Calculated properties

formula	space group	case	theory	orientationally averaged effective hole mass (harmonic average) [mₑ]	strain energy per atom [meV per atom]	uniaxial stress (tension positive) [GPa]
BaPSe3	P2_1/c, monoclinic	under uniaxial strain of +1.6% in the [001] direction	DFT-PBE	1.141	0.746	0.503